First-principles data

formula & symmetry & system & method & remark & me* [m₀] \\
\hline
trigonal CdZn3S2Te2 & P3m1, #156 & - & DFT (PBEsol) & - & 0.10 \\
monoclinic RbCdInI4Br2 & C2, #5 & - & r2SCAN meta-GGA & - & 0.65 \\
InGa5Te4S2 & Cm & sheet, 1 layer & BEEF-vdW & - & 0.32 \\
rhombohedral SnZnSSe & R3m, #160 & nanosheet, 2 layers & rSCAN & - & 0.52 \\
Mg2Ge2SbAs2P & C2 & - & r2SCAN meta-GGA & - & 0.13 \\
monoclinic Mg4Ti2SiGeN8 & Pm, #6 & - & r2SCAN meta-GGA & - & 1.27 \\
rhombohedral rubidium niobium chloride RbNbCl6 & R-3, #148 & - & DFT-LDA & doubtful & 2.28 \\
monoclinic Ba2Sc2CuAgSe6 & Pm, #6 & - & DFT (PBEsol) & - & 0.49 \\
RbAlO2 & I-42d & - & r2SCAN+D3(BJ)-ATM & - & 0.39 \\
monoclinic Mo4Se2STe5 & Cm, #8 & - & rev-vdW-DF2 & doubtful & 0.65 \\
rhombohedral InGaSTe & R3m, #160 & nanosheet, 2 layers & HSE06+D3 & - & 0.19 \\
trigonal CsRbMgCrH6 & P3m1, #156 & - & SCAN+rVV10 & - & 1.61 \\
monoclinic rubidium gold copper telluride Rb2AuCuTe2 & C2/m, #12 & - & DFT-LDA & - & 0.37 \\
monoclinic K3Ba6Bi2SbO3 & C2/m, #12 & - & r2SCAN meta-GGA & - & 0.16 \\
monoclinic tungsten molybdenum selenide WMo2Se6 & Cm, #8 & - & r2SCAN+D3(BJ) & doubtful & 0.60 \\
orthorhombic potassium palladium hydride KPdH & Cmcm, #63 & - & DFT (PBEsol) & - & 0.47 \\
Nb3TeCl7 & P-3m1 & - & r2SCAN+rVV10 & - & 4.53 \\
monoclinic WMoSe2Te2 & Cm, #8 & - & DFT-LDA & - & 0.53 \\
rhombohedral ordered Hf0.25Zr0.75Se2 & R-3m, #166 & nanosheet, 3 layers & rVV10 & - & 0.35 \\
orthorhombic magnesium scandium gallium selenide MgScGaSe4 & P222, #16 & - & MGGAC & - & 0.50 \\
bulk Janus 2H-MoSSe & - & nanosheet, 3 layers & r2SCAN+D3(BJ) & doubtful: the gap is so narrow that the bands may be inverted & 0.49 \\
orthorhombic In3Al2P4As & Imm2, #44 & - & r2SCAN meta-GGA & - & 0.16 \\
triclinic Sb2SnTe5 & P1, #1 & - & MS-B86bl & - & 0.53 \\
Hf2ZrS3Se3 & P31m & - & HSE06+D3 & - & 0.56 \\